ωB97M-V/SMD//B3LYP-D4 with 12 explicit outer waters gives [Ta(O2)2(OH)2(H2O)]- (solvent: water) (pentagonal bipyramidal, singlet, ligand bound by 4 O; ligand, in any protonation state: peroxide) a total IAO charge of the explicit outer hydration shell of -0.16 e.

ωB97M-V/SMD//B3LYP-D4 with 12 explicit outer waters predicts that [WOF2(OH)(H2O)2] (solvent: water) (S = 1/2 state in an octahedral environment) has a total IAO charge of the explicit outer hydration shell of 0.25 e.